First-principles data

Compound & Space group & Case & Functional & Remark & Surface energy [J/m2] \\
\hline
IGZO & R3m & (11$\bar{2}$0) slab, 5.0 Å thick layer & SevenNet-l3i5 (machine-learned potential) & doubtful: the cells may differ in a second way, such as a distortion that only some of them made, so their differences needn't come from the stated change & 1.06 \\
AlCu$_2$ & I4$_1$/amd & (0 0 1) slab, 5.6 Å thick layer & HISS & doubtful: it includes the strain energy of another functional's geometry & 1.57 \\
SnFeLa$_2$O$_6$ & R$\bar{3}$ & (11$\bar{2}$0) slab, 11.6 Å thick layer & PET-OMat-S (machine-learned potential) & not the ground state & 0.80 \\
Nb5V & C2/m & (110) surface, 9.2 Å film & LDA & doubtful: it includes the strain energy of another functional's geometry & 2.83 \\
NiAgCu2Al6 & Cm & (010) surface, 6.2 Å film & GGA-PBEsol & - & 1.27 \\
UPO$_4$Cl & Cmcm & (0 0 1) slab, 3.5 Å thick layer & r²SCAN & - & 0.67 \\
TlKCl$_4$ & I4$_1$/a & (0 0 1) slab, 11.3 Å thick layer & PET-OMat-S (machine-learned potential) & - & 0.06 \\
ScLa$_4$Mg$_3$ & P4/mmm & (1 1 0) slab, 5.5 Å thick layer & PET-OMat-S (machine-learned potential) & - & 0.68 \\
Al$_2$Ni$_3$Co$_2$ & C2/m & (0 0 1) slab, 11.2 Å thick layer & r²SCAN & doubtful: it includes the strain energy of another functional's geometry & 2.62 \\
AlCo$_3$Mn$_2$ & Cmmm & (0 1 0) slab, 11.9 Å thick layer & HSE & doubtful: it includes the strain energy of another functional's geometry & 1.57 \\
BiCdKCl$_6$ & P312 & (11$\bar{2}$0) slab, 3.5 Å thick layer & MACE-MPA-0 (machine-learned potential) & - & 0.18 \\
La2WN4 & Fddd & (010) surface, 8.0 Å film & r²SCAN & - & 1.46 \\
Ca$_2$SrN$_2$ & P$\bar{3}$m1 & (11$\bar{2}$0) slab, 9.8 Å thick layer & PBEsol+D3 & doubtful: it includes the strain energy of another functional's geometry & 1.43 \\
AuLa$_2$Ge & Fm$\bar{3}$m & (1 1 0) slab, 7.9 Å thick layer & GGA-PBEsol & - & 0.84 \\
SrHN & Cmcm & (1 1 0) slab, 12.0 Å thick layer & r²SCAN & - & 0.56 \\
GaTi$_6$C & R$\bar{3}$ & (11$\bar{2}$0) slab, 7.7 Å thick layer & HISS & doubtful: it includes the strain energy of another functional's geometry & 2.33 \\